Simulation summary

- LaPuNBr3 (C2/m, #12): r²SCAN+rVV10 formation enthalpy -2.05 eV atom⁻¹
- Ni5(SeO3)4Br2 (P-1, #2): r²SCAN+U V_zz at the Br nucleus -17.2 ×10²¹ V/m², η of the EFG at Br 0.20, Br quadrupolar coupling constant C_Q (absolute value) 128 MHz, highest NQR transition frequency for Br 64.6 MHz
- CrPu(BO3)2 (R-3, #148): r²SCAN+U μ_0M 0.87 T
- La2Pd4Sn3Bi (P-4m2): r²SCAN interband imaginary permittivity ε″ at 0.5 eV 71, interband imaginary permittivity ε″ at 0.75 eV 39, interband imaginary permittivity ε″ at 1 eV 26, interband imaginary permittivity ε″ at 1.25 eV 20, interband imaginary permittivity ε″ at 1.5 eV 14, interband imaginary permittivity ε″ at 2 eV 12